Calculated properties

- TaF5 precursor or reactant on an unpassivated α-Al2O3(0001) surface, molecular adsorption, coverage 0.73 nm⁻²: HSE06-D3//r²SCAN+rVV10 (remark: not checked against measurements; counts from the monomer, though the vapour can be largely dimers) adsorption energy (negative if bound) -4.44 eV
- SiMe3(OH) adsorbed on amorphous HfO2 with 6.7 OH per nm², molecular adsorption, coverage 0.84 nm⁻²: HSE06-D3//r²SCAN+rVV10 (remark: not checked against measurements; one small patch, and a learned potential made the glass) adsorption energy (negative if bound) -1.40 eV
- phenol adsorbed on β-Si3N4(0001) with 6.0 NH2 and 6.0 NH per nm², molecular adsorption, coverage 0.67 nm⁻²: HSE06-D3//r²SCAN+rVV10 (remark: not checked against measurements) adsorption energy (negative if bound) -0.82 eV
- MeCHO adsorbed on Si(100)-(2×1), with one OH and one H on each dimer, and every OH on the same side of the row, coverage 0.85 per nm², intact: rev-vdW-DF2//r²SCAN+rVV10 (remark: not checked against measurements; at best metastable, as a reacted form is lower in r2SCAN+rVV10) adsorption energy (negative if bound) -0.57 eV
- acetone adsorbed on amorphous SiO2 with 4.1 Si-CH3 per nm², molecular adsorption, coverage 0.69 nm⁻²: RPBE-D3//r²SCAN+rVV10 (remark: not checked against measurements; one small patch, and a learned potential made the glass; at best metastable, as a reacted form is lower in r2SCAN+rVV10) adsorption energy (negative if bound) -0.49 eV
- MoF5 adsorbed on the Mo(110) surface precovered with 23.2 × 10^14 B atoms/cm², simulation cell of 1.12 nm² in the surface plane: RPBE//rev-vdW-DF2 (remark: the same calculation in rev-vdW-DF2 missed its lab check on clean surfaces; a ligand has nearly left the adsorbed molecule) adsorption energy (negative if bound) -0.93 eV
- N2O adsorbed on Ru(0001) precovered with 1.3 hfac per nm², 1.59 nm² cell, hfac: hexafluoroacetylacetonate: rev-vdW-DF2 (remark: this method missed its lab check on clean surfaces) adsorption energy (negative if bound) -1.20 eV